[r²SCAN] BiGaTeO6 [P-31c]: electron effective mass m* = 0.50 m₀
[r²SCAN] Na2MnHfS4 [P2/m]: electron effective mass m* = 0.61 m₀
[r²SCAN+rVV10] K₂SeBr₂Cl₄ [I4/mmm]: electron effective mass m* = 0.45 m₀
[r²SCAN+rVV10] monoclinic GaTe [C2/m]: electron effective mass m* = 0.28 m₀